Compound & Case & Theory & Remark & Mean reaction energy (from zero up to this coverage) [eV] & Mean reaction energy (from 0.9 per nm² up to this coverage) [eV] \\
\hline
rearranged form of amorphous Al2O3 with OH, after replacing 1.8 OH per nm² by F & reaction OH(surface) + HF(g) → F(surface) + H2O(g), 1.11 nm² cell & RPBE//r2SCAN+rVV10 & not checked against measurements; one patch of a glass that a learned potential made & -0.57 & -0.50 \\